Calculated properties

According to DFT (LDA), Sb$_{4}$SSe$_{3}$Te$_{2}$ [No. 160] (remark: doubtful: it includes the strain energy of another functional's geometry) has a formation enthalpy of -0.22 eV per atom.

According to DFT (PBEsol), Ti$_{2}$VSi$_{2}$Ge [No. 65] has a formation enthalpy of -0.50 eV per atom.

At the PET-MAD-S 1.6 (machine-learned potential) level, BaAl$_{2}$AgGe [No. 107] shows a formation enthalpy of -0.43 eV per atom.

At the hybrid DFT (HSE06) level, Sr$_{4}$Cu$_{2}$N [No. 139] (remark: doubtful: it includes the strain energy of another functional's geometry) shows a formation enthalpy of -0.13 eV per atom.

At the DFT (PBEsol) level, RuCuAl$_{2}$ [No. 65] shows a formation enthalpy of -0.51 eV per atom.

At the DFT (PBEsol) level, TaW$_{2}$Ru [No. 216] shows a formation enthalpy of -0.03 eV per atom.

At the LAK level, Ru$_{3}$PtCu$_{2}$Al$_{6}$ [No. 107] (remark: doubtful: it includes the strain energy of another functional's geometry) shows a formation enthalpy of -0.70 eV per atom.

According to DFT (PBEsol), MgAlPSe [No. 160] has a formation enthalpy of -0.82 eV per atom.

At the hybrid DFT (HSE06) level, MgCdCu$_{2}$O$_{4}$ [No. 160] (remark: doubtful: it includes the strain energy of another functional's geometry) shows a formation enthalpy of -1.03 eV per atom.

At the DFT (PBEsol) level, InAlNSb [No. 160] shows a formation enthalpy of -0.04 eV per atom.

According to HSE06+D3(BJ), VIn$_{3}$O$_{4}$Cl$_{4}$ [No. 42] has a formation enthalpy of -1.71 eV per atom.

According to PET-OMAD-S (machine-learned potential), B$_{2}$Al$_{3}$P$_{3}$Sb$_{2}$ [No. 160] has a formation enthalpy of -0.02 eV per atom.

According to PET-OMat-S (machine-learned potential), Mg$_{3}$SSe$_{2}$ [No. 71] has a formation enthalpy of -1.29 eV per atom.

At the PET-MAD-S 1.6 (machine-learned potential) level, TiTaAgAl [No. 47] shows a formation enthalpy of -0.09 eV per atom.

According to rev-vdW-DF2, CdZn5SSe5 [Cm] has a formation enthalpy of -0.69 eV per atom.

According to DFT (LDA), Sc$_{4}$In$_{2}$YN$_{7}$ [No. 160] (remark: doubtful: it includes the strain energy of another functional's geometry) has a formation enthalpy of -1.64 eV per atom.

According to DFT (PBEsol), LuTlS$_{2}$ [No. 166] has a formation enthalpy of -1.46 eV per atom.

According to DFT (LDA), TiMnAlGa [No. 139] (remark: doubtful: it includes the strain energy of another functional's geometry) has a formation enthalpy of -0.33 eV per atom.

At the DFT (r2SCAN) level, Ga3P2As [I-4m2] shows a formation enthalpy of -0.49 eV per atom.

According to SevenNet-l3i5 (machine-learned potential), Be2CdZn2Te5 [R3m] has a formation enthalpy of -0.40 eV per atom.

According to hybrid DFT (HSE06), Ag3Zn5 [Cmmm] (remark: doubtful: it includes the strain energy of another functional's geometry) has a formation enthalpy of -0.03 eV per atom.

At the DFT (r2SCAN) level, ordered Ge$_{0.2}$Si$_{0.8}$C [No. 160] shows a formation enthalpy of -0.21 eV per atom.

At the DFT (PBEsol) level, SrPdZn$_{2}$ [No. 160] shows a formation enthalpy of -0.43 eV per atom.

According to MS1, baddeleyite-type NbNO has a formation enthalpy of -1.82 eV per atom.